First-principles data

r2SCAN+rVV10 run on bare Ir(111), band of the bend of CH bonded to two C and Ru (mixed with the C-C stretch of CH bonded to two C and Ru; the 3rd highest in wavenumber of 5 such; 5 modes per cell) at the reacting site after the step Ru(EtCp)2 → C14H17Ru* + H* (Ru(EtCp)2 dissociates at a C-H bond of an ethyl's CH3), 1.0 nm² cell (remark: the product may have lower forms) finished: relative contribution of the named vibration to the band = 54 %
r2SCAN on HSE06 geometries run on alpha-Al2O3, F–Zr defect pair (F_O–Zr_Al), charge -1, spin 1/2, about C1 symmetry, nucleus: Al with 5 O at 1.81 to 2.06 Å, 2.67 Å from the atom with the most spin finished: ²⁷Al nuclear quadrupole coupling constant (NQCC) = -10.1 MHz, local spin population from Voronoi analysis = 0.086 electrons
r2SCAN+rVV10 on rev-vdW-DF2 geometries run on bare Au(111), ordered monolayer of the alkyne C14H26 (R-C≡CH → RCC* + ½ H2, R = dodecyl), 5.49 molecules per nm², 2 per cell (remark: not checked against measurements; without the herringbone reconstruction) finished: energy change per molecule on reaction of the gas with the uncoated surface (negative if energy is released) = -0.85 eV, work function of the unfunctionalized surface = 5.28 eV
ωB97M-V/C-PCM//B3LYP-D4 run on acid hydrolysis of the Hf–N bond by aqueous H3O⁺ in the Hf(OH)3-NHHf(OH)3 cluster model of an oxidized hafnium nitride surface, explicit solvation by 3 extra waters, 1 molar etchant, hydrolytic mechanism (remark: this method missed its lab check; includes the metal's uptake of water; the metal may hold too few waters; forms with a further bridge, which can be much lower, were left out) finished: complexation free energy at 25 °C (reactant complex minus separated reactants) = -238.8 kJ mol⁻¹
r2SCAN ΔSCF run on amorphous oxide with a metal composition of In:Ga:Zn = 2:3:1, O atom (neighbours Ga at 1.80 Å (which has 4 O), Ga at 1.92 Å (4 O), In at 2.21 Å (6 O); 3.4 Å from the defect) at an O vacancy holding one H (charge +1; as H on metal; the missing O was bonded to 1 In and 2 Ga; nearest metals Ga at 1.6 Å, In at 2.5 Å, Ga at 2.8 Å, Ga at 2.8 Å and In at 3.2 Å) (remark: not checked against measurements; a learned potential made the glass; includes a lasting rearrangement of the glass; without the cell's charged background, about 0.2 eV higher per unit of positive charge) finished: O 1s binding energy relative to the average for oxygen in the defect-free film = 0.02 eV
r2SCAN+rVV10 run on OH-terminated α-cristobalite SiO2(101) with 4.9 single Si-OH groups per nm², band of the antisymmetric deformation of CH3 bonded to O (4 modes per cell) at the reacting site after the step O-Hf(OMe)3* → O-HfH(OMe)2* + H2C=O (earlier: Hf(OMe)4 monomer binds at O-H and loses OMe as MeOH), lateral cell size 1.6 nm² (remark: such values missed their lab check in r2SCAN+rVV10; the product may have lower forms) finished: intensity-weighted harmonic frequency ΣI_iω_i/ΣI_i = 1487 1/cm, harmonic frequency with H replaced by D = 1072 1/cm
DD-RSH-CAM run on orthorhombic Si2CN4 (#41), Mo interstitial (Mo_i) (remark: a lower state may be missing; a further charge may be stable; this method missed its lab check) finished: highest stable defect charge state = 3 e
HSE06 run on beta-Ga2O3, Bi dopant on a Ga site (Bi_Ga), charge +1, spin 1/2, on the Ga site with 6 O at a mean 2.00 Å, about Cs symmetry, nucleus: Ga with 6 O at 1.93 to 2.09 Å, 5.52 Å from the atom with the most spin, mean of 2 alike (remark: the isotropic part lacks core polarization) finished: principal value of A(⁶⁹Ga) closest to zero = 13.4 MHz, ⁶⁹Ga principal hyperfine coupling constant (second largest in magnitude) = 13.4 MHz, principal value of A(⁶⁹Ga) with the greatest magnitude = 13.9 MHz
r2SCAN run on non-defective Si-O bond near the interface of a HfO2/SiO2 bilayer on Si(110), 1.0 Å into the amorphous SiO2 from interface 1, the upper (110) face of Si against SiO2, total charge 0, reaction: among the atoms of Si-O + H2, a step that breaks H-H and forms O-H and Si-H (remark: one path at one site in one model; may include a change elsewhere in the stack; the reactants have a lower arrangement; not checked against measurements) finished: energy change from the isolated neutral site and gaseous H2 to the initial state = 0.87 eV
ωB97X-D3(BJ) run on product complex of the gas-phase protolysis Cu(P(CH3)3)(acac) + HCl → Cu(P(CH3)3)Cl + Hacac, singlet; Hacac: acetylacetone (enol), acac: acetylacetonate finished: entropy difference ΔS vs. free reactants (298 K, 1 bar) = -143.8 J/(mol K), O–H distance for the extra bond between the two reactants = 1.59 Å, MBO(O–H) for the additional bond between reactants 1 and 2 = 0.18, net charge of the first reactant fragment from Hirshfeld population analysis = 0.33 e
ωB97X-D3(BJ) run on gaseous MgCp(tBu)⁻, doublet, anion of: (tert-butyl)(cyclopentadienyl)magnesium (remark: the ion is at best metastable) finished: zero-point energy = 5.513 eV
HSE06 run on tetragonal PbTiO3 (P4mm), Rh on Ti's site, with the pure elements as reservoirs (remark: a lower state may be missing; a hybrid suits this metal reservoir poorly; not checked against measurements) finished: formation energy (charge -2, Fermi level at VBM) = 11.49 eV, formation energy (charge -3, Fermi level at VBM) = 14.45 eV
BEEF-vdW on rescaled rev-vdW-DF2 geometries run on Sc_Ni in NiSi(111) (Ni/Si-terminated, site depth 0.3 Å), lattice constants ordered b < a < c, scandium displaced from the site upon relaxation (remark: the same calculation in rev-vdW-DF2 missed its lab check on pure metals; a host atom moved far off its site; reference state: metastable, as a structure with a displaced host atom lies lower) finished: impurity segregation energy, E(this site) − E(same site type 4.0 Å deep) = -1.97 eV
HSE06 on r2SCAN geometries run on amorphous oxide with a metal composition of In:Ga:Zn = 1:4:1, Ga atom (bonded to 5 O at 1.86 to 2.03 Å), quenched sample no. 4, free of defects (remark: such values missed their lab check; a learned potential made the glass) finished: C_Q(⁷¹Ga) = -11.7 MHz
r2SCAN ΔSCF run on cubic Y2O3 (#206), Ge–Si defect pair (Ge_Y–Si_Y), charge +2, on the Y site with 6 O at 2.25 to 2.33 Å, atom: O with 1 Ge at 1.78 Å and 2 Y at 2.36 to 2.39 Å, 1.8 Å from the defect (remark: such values missed their lab check) finished: O 1s binding energy shift with respect to the pristine bulk = 1.09 eV, initial-state term of ΔE_B(O 1s) (defective minus perfect crystal) = 1.03 eV, core-hole screening component of the oxygen 1s XPS chemical shift vs. the defect-free crystal = 0.06 eV
HSE06 on r2SCAN geometries run on a-In-Zn-O (cation ratio In:Zn = 1:3), O atom (bonded to 3 In and 1 Zn; 3.28 Å from the defect) at an O vacancy holding two H (charge 0; as two H on metals; the missing O was bonded to 4 Zn; nearest metals Zn at 1.7 Å, Zn at 2.0 Å, Zn at 2.5 Å, Zn at 3.1 Å and Zn at 3.4 Å) (remark: such values missed their lab check; a learned potential made the glass; includes a lasting rearrangement of the glass) finished: ¹⁷O QCC (C_Q) = 3.01 MHz